r²SCAN predicts that PtAl2 [Fm-3m] (fluorite-type structure, in shear on (110) along [1-10], other stresses relaxed) (remark: past the first instability in r2SCAN) has an energy increase ΔE relative to the unsheared crystal at 14% shear strain of 37.8 meV atom⁻¹, an energy increase ΔE relative to the unsheared crystal at 17.5% shear strain of 58.6 meV atom⁻¹, an energy increase ΔE relative to the unsheared crystal at 21% shear strain of 83.7 meV atom⁻¹, an energy increase ΔE relative to the unsheared crystal at 24.5% shear strain of 113.9 meV atom⁻¹, an energy increase ΔE relative to the unsheared crystal at 28% shear strain of 150.1 meV atom⁻¹ and an energy increase ΔE relative to the unsheared crystal at 31.5% shear strain of 192.8 meV atom⁻¹.
r²SCAN gives Ru [No. 194] (fully relaxed (101̄1)[1̄21̄0] shear deformation) (remark: past the first instability in r2SCAN) an energy increase ΔE relative to the unsheared crystal at 14% shear strain of 152.2 meV atom⁻¹, an energy increase ΔE relative to the unsheared crystal at 17.5% shear strain of 225.2 meV atom⁻¹, an energy increase ΔE relative to the unsheared crystal at 18.8% shear strain of 254.2 meV atom⁻¹, an energy increase ΔE relative to the unsheared crystal at 21% shear strain of 301.3 meV atom⁻¹ and an energy increase ΔE relative to the unsheared crystal at 24.5% shear strain of 349.3 meV atom⁻¹.
r2SCAN+rVV10 predicts that Sb₂Te₃ [No. 166] (tetradymite structure, stretched along [0001] under uniaxial stress) has a strain energy at 1% tensile strain of 0.3 meV atom⁻¹, a strain energy at 2.5% tensile strain of 1.5 meV atom⁻¹, a strain energy at 5% tensile strain of 5.5 meV atom⁻¹, a strain energy at 7.5% tensile strain of 11.0 meV atom⁻¹, a strain energy at 8.8% tensile strain of 14.2 meV atom⁻¹ and a strain energy at 10% tensile strain of 17.4 meV atom⁻¹.
r²SCAN predicts that CuPd [Pm-3m] (in tension along [100], other stresses relaxed) has a strain energy at 1% tensile strain of 0.2 meV atom⁻¹ and a strain energy at 2.5% tensile strain of 1.3 meV atom⁻¹.
r²SCAN gives Si [No. 194] (hexagonal-diamond structure, in tension along [2-1-10], other stresses relaxed) a strain energy at 1% tensile strain of 1.1 meV atom⁻¹, a strain energy at 2.5% tensile strain of 6.9 meV atom⁻¹, a strain energy at 5% tensile strain of 26.5 meV atom⁻¹, a strain energy at 7.5% tensile strain of 56.9 meV atom⁻¹, a strain energy at 10% tensile strain of 96.2 meV atom⁻¹ and a strain energy at 12.5% tensile strain of 142.7 meV atom⁻¹.
r²SCAN predicts that a periodically ordered alloy containing 1 Sn_In per 8 In lattice sites in InP [No. 216] (charge-neutral In₇SnP₈ cell with F4̄3m symmetry, under [111] uniaxial tensile stress, remaining stresses zero) has a strain energy at 1% tensile strain of 0.5 meV atom⁻¹, a strain energy at 2.5% tensile strain of 3.5 meV atom⁻¹, a strain energy at 5% tensile strain of 15.2 meV atom⁻¹, a strain energy at 7.5% tensile strain of 35.3 meV atom⁻¹, a strain energy at 10% tensile strain of 63.4 meV atom⁻¹ and a strain energy at 12.5% tensile strain of 98.1 meV atom⁻¹.
r²SCAN predicts that Ag₃Sn [No. 59] (D0a, b < c < a, (001)[010] shear, other stress components relaxed) has an energy increase ΔE relative to the unsheared crystal at 1.4% shear strain of 0.4 meV atom⁻¹, an energy increase ΔE relative to the unsheared crystal at 3.5% shear strain of 2.2 meV atom⁻¹, an energy increase ΔE relative to the unsheared crystal at 7% shear strain of 8.3 meV atom⁻¹, an energy increase ΔE relative to the unsheared crystal at 8.8% shear strain of 12.6 meV atom⁻¹, an energy increase ΔE relative to the unsheared crystal at 10.5% shear strain of 17.3 meV atom⁻¹ and an energy increase ΔE relative to the unsheared crystal at 12.2% shear strain of 22.2 meV atom⁻¹.
GGA-PBEsol predicts that Ni [No. 225] (tensile axis ∥ [211], all other σ_ij = 0) has a strain energy at 1% tensile strain of 1.0 meV atom⁻¹, a strain energy at 2.5% tensile strain of 5.9 meV atom⁻¹, a strain energy at 5% tensile strain of 21.7 meV atom⁻¹ and a strain energy at 7.5% tensile strain of 45.6 meV atom⁻¹.
r²SCAN gives GaP [No. 186] (wurtzite, uniaxial tension along [0001], all other stress components relaxed) a strain energy at 1% tensile strain of 1.2 meV atom⁻¹, a strain energy at 2.5% tensile strain of 7.2 meV atom⁻¹, a strain energy at 5% tensile strain of 27.4 meV atom⁻¹, a strain energy at 7.5% tensile strain of 59.0 meV atom⁻¹, a strain energy at 10% tensile strain of 99.8 meV atom⁻¹ and a strain energy at 12.5% tensile strain of 146.9 meV atom⁻¹.
r²SCAN predicts that a periodically ordered alloy containing 1 C_Ge per 16 Ge lattice sites in Ge [No. 227] (cell formula Ge₁₅C, SG F4̄3m, charge 0, shear plane (111), shear direction [112̄], other σ_ij = 0) has an energy increase ΔE relative to the unsheared crystal at 1.4% shear strain of 0.6 meV atom⁻¹, an energy increase ΔE relative to the unsheared crystal at 3.5% shear strain of 3.7 meV atom⁻¹, an energy increase ΔE relative to the unsheared crystal at 7% shear strain of 14.2 meV atom⁻¹, an energy increase ΔE relative to the unsheared crystal at 10.5% shear strain of 30.8 meV atom⁻¹, an energy increase ΔE relative to the unsheared crystal at 14% shear strain of 52.4 meV atom⁻¹ and an energy increase ΔE relative to the unsheared crystal at 17.5% shear strain of 77.7 meV atom⁻¹.
r²SCAN gives NbN [No. 225] (compressive loading in the [100] direction, uniaxial stress state) (remark: in r2SCAN the structure is unstable, or nearly so, even before it's strained) a strain energy at 12% compressive strain of 500.3 meV atom⁻¹, a strain energy at 14% compressive strain of 738.9 meV atom⁻¹, a strain energy at 16% compressive strain of 1049.5 meV atom⁻¹, a strain energy at 18% compressive strain of 1440.3 meV atom⁻¹, a strain energy at 20% compressive strain of 1931.2 meV atom⁻¹ and a strain energy at 22% compressive strain of 2529.9 meV atom⁻¹.
r²SCAN predicts that Ti₂N [No. 136] (anti-rutile-type structure, in tension along [100], other stresses relaxed) has a strain energy at 15% tensile strain of 142.9 meV atom⁻¹, a strain energy at 17.5% tensile strain of 188.0 meV atom⁻¹, a strain energy at 20% tensile strain of 235.6 meV atom⁻¹, a strain energy at 22.5% tensile strain of 285.2 meV atom⁻¹, a strain energy at 25% tensile strain of 336.0 meV atom⁻¹ and a strain energy at 27.5% tensile strain of 387.4 meV atom⁻¹.